## magnesium cobalt germanide (Mg2Co2Ge) (space group P4/mbm), indium-on-germanium substitution (InGe), 25% In
DFT-r2SCAN results
remark: doubtful
spin polarisation near the Fermi level: -5.28 %
net spin moment of the cell: 3.229 μB
largest spin moment on one atom: 0.520 μB